First-principles data

* trigonal Bi2Hg in No. 164, (11-20) face, 9.0 Å film: DFT (PBEsol) surface energy 0.4 J/m²
* tetragonal CuNi3 in No. 123, (110) face, 7.0 Å film: PET-OMat-S (machine-learned potential) surface energy 2.2 J/m²
* tetragonal Al3NiMn2 in No. 123, (110) face, 7.8 Å film: WC (remark: doubtful: it includes the strain energy of another functional's geometry) surface energy 2.2 J/m²
* tetragonal InIr2Nb2 in No. 127, (101) face, 9.6 Å film: DFT (PBEsol) surface energy 2.4 J/m²
* tetragonal Pt4Mo in No. 87, (100) face, 12.4 Å film: DFT (r2SCAN) surface energy 2.6 J/m²
* monoclinic Bi3Sn2Au4 in No. 12, (010) face, 4.2 Å film: DFT (PBEsol) surface energy 0.5 J/m²
* orthorhombic Mo3V2Ta3 in No. 71, (010) face, 9.0 Å film: DFT (PBEsol) surface energy 2.8 J/m²
* tetragonal Ga2Ni5Si in No. 139, (100) face, 9.1 Å film: r2SCAN+rVV10 (remark: doubtful: it includes the strain energy of another functional's geometry) surface energy 2.1 J/m²